First-principles data

When Al₂InGa₃Sb₆(101̄0) surface (space group P31m) (t_film = 19.7 Å) is calculated with hybrid DFT (HSE06), the ionization energy is 4.93 eV. When the (11-20) surface of Ag2CuAl (space group P3m1) (7.1 Å film) is calculated with DFT-PBE (remark: doubtful: it includes the strain energy of another functional's geometry), the surface energy per unit area is 0.99 J m-2. We ran HSE06@PBE on the (110) surface of LiAgTe (space group F-43m) (11.5 Å film) and found that its theoretical lowest direct bandgap is 1.960 eV. When Rb₂SbCl₆(111) surface (space group Fm3̄m) (t_film = 17.5 Å) is calculated with optB88-vdW, the electronic DOS in a window of about ±0.2 eV centered on the Fermi energy is 0.398 states/eV per atom. We ran MEAM (force field) on CoCu(112̄0) surface (space group P6̄m2) (t_film = 6.2 Å) and found that its surface energy per unit area is 1.70 J m-2. When P_O (next to 1 Nb) in B-Nb₂O₅ (1 out of 20) is calculated with DFT-PBE (remark: doubtful), the net spin magnetisation per cell is 0.500 μB and the maximum spin magnetic moment on a single atom is 0.082 μB. When a two-dimensional crystal of HfSn₃Se₈ (space group P2/m) (2L) is calculated with PBE+D3(BJ), the E_vac − E_CBM is 5.68 eV. When hexagonal YH₃O₃ is calculated with DFT-PBEsol, the E_form is -2.05 eV atom⁻¹. In the lab, it shows a formation enthalpy of -337.6 kcal/mol, or -2.091 eV/atom (298 K). We ran DFT (r2SCAN) on a two-dimensional crystal of ordered HfTe₁.₇₅S₀.₂₅ and found that its mean distance to the closest neighbouring atom is 2.768 angstrom, its thickness d from the bottommost to the topmost atom is 3.529 angstrom, its cell length a is 7.906 angstrom, its average nearest-neighbor distance around S (CN = 3) is 2.536 angstrom and its average nearest-neighbor distance around Te (CN = 3) is 2.890 angstrom. When Lu₂TaAsO₈ (space group Cm) is calculated with DFT-PBEsol, the E_form is -2.73 eV atom⁻¹. We ran hybrid DFT (HSE06) on a thin (001)-oriented layer of SiO₂ (~8 Å thick, outermost Si replaced by Hf) and found that its E_vac − E_CBM is 1.44 eV. When K₅Ca₂P₃ (space group I4/mmm) is calculated with MACE-MPA-0+D3(BJ) (machine-learned potential), the E_form is -0.56 eV atom⁻¹.